First-principles data

crystal; symmetry; case; functional; remark; result
Ge2SiN4; R3m; -; DFT (PBE); -; "unit cell dimension a 5.757 angstrom; c lattice constant 14.09 angstrom; ρ_calc 5.651 g cm⁻³; mean nearest-neighbor separation 1.882 angstrom; average distance from Si to its 4 nearest neighbors 1.874 angstrom"
BiCsO3; Pm-3m; -; DFT (PBEsol); -; "isotropic Poisson ratio (VRH) 0.200; polycrystalline P-wave velocity 4.717 km/s; v_t (polycrystal) 2.889 km/s; Debye temperature (elastic) 374.6 K"
Ga2InAl3TeSe5; -; atomically thin sheet; hybrid DFT (HSE06); doubtful; IP 6.4 eV
Ga2Li3(0001) surface; R-3m; film thickness 4.6 Å; DFT (PBE); doubtful: it includes the strain energy of another functional's geometry; surface energy per unit area 0.7 J/m2